Calculated properties

Formula  Symmetry  Case  Functional  Remark  Result
triclinic Sn3Au5In6Ag  P1, triclinic  -  DFT (PBEsol)  -  density of states within about 0.4 eV of the Fermi level 0.347 states/eV per atom
trigonal Bi2ZrHf3As2  P3m1, trigonal  -  OFR2  -  density of states within about 0.4 eV of the Fermi level 0.321 states/eV per atom
BiCu  -  Ge-for-Bi substitution (GeBi) (11-fold site) in a sheet, substitution level 1/16  hybrid DFT (HSE06)  -  density of states within about 0.4 eV of the Fermi level 0.269 states/eV per atom
monoclinic YSc2CBi  P2/m, monoclinic  Ge-for-Bi substitution (GeBi), substitution level 1/6  DFT (LDA)  -  density of states within about 0.4 eV of the Fermi level 0.723 states/eV per atom
orthorhombic Pd5Te  Cmmm, orthorhombic  neutral Pd vacancy defect (VPd) (site 1 of 3), 36-atom host supercell  DFT (r2SCAN)  -  density of states within about 0.4 eV of the Fermi level 0.710 states/eV per atom
tetragonal AlY2LaC  P4/mmm, tetragonal  neutral La vacancy defect (VLa), 40-atom host supercell  HSE12s  -  density of states within about 0.4 eV of the Fermi level 0.539 states/eV per atom
orthorhombic AgLa6Mg5  Cmmm, orthorhombic  -  DFT (PBEsol)  -  density of states within about 0.4 eV of the Fermi level 1.016 states/eV per atom
Heusler HfCo2Sn  Fm-3m  Ni substituting for Co, 1 in 16  hybrid DFT (HSE06)  -  density of states within about 0.4 eV of the Fermi level 0.129 states/eV per atom; spin polarisation near the Fermi level 47.01 %; largest spin moment on one atom 1.490 μB
trigonal Pt4SSe7  P3m1, trigonal  Sb-for-Pt substitution (SbPt) (site 4 of 4), substitution level 1/12  GFN1-xTB (tight binding)  doubtful: it relaxed to a cell whose proportions differ from the given one's by over 8%  density of states within about 0.4 eV of the Fermi level 0.451 states/eV per atom
hexagonal Pt3CaB  P-6m2, hexagonal  neutral Pt vacancy defect (VPt), 30-atom host supercell  DFT (r2SCAN)  -  density of states within about 0.4 eV of the Fermi level 0.221 states/eV per atom
rhombohedral Sc7CBr12  R3, rhombohedral  Bi-for-Sc substitution (BiSc) (6-fold site), Bi doping level: 7.14%  DFT (PBEsol)  doubtful: a missing or small moment may come from starting with too little spin, or none  density of states within about 0.4 eV of the Fermi level 0.410 states/eV per atom
Zr2Nb2CN  P4mm  Hf substituting for Zr (next to 1 N), 25% Hf  HSE12+SOC  -  density of states within about 0.4 eV of the Fermi level 0.359 states/eV per atom
A15 IrNb3  -  Ta-for-Nb substitution (TaNb), substitution level 1/24  hybrid DFT (HSE06)  -  density of states within about 0.4 eV of the Fermi level 0.493 states/eV per atom
orthorhombic Au3Ba2Si  Pmm2, orthorhombic  -  DFT (r2SCAN)  -  density of states within about 0.4 eV of the Fermi level 0.522 states/eV per atom
BaMg5Au2  Immm  Ca substituting for Mg (2-fold site), 1 in 20  DFT (LDA)  -  density of states within about 0.4 eV of the Fermi level 0.553 states/eV per atom
hexagonal Ni5Sc  P6/mmm, hexagonal  -  DFT (PBEsol)  -  density of states within about 0.4 eV of the Fermi level 1.162 states/eV per atom; spin polarisation near the Fermi level -21.13 %; largest spin moment on one atom 0.310 μB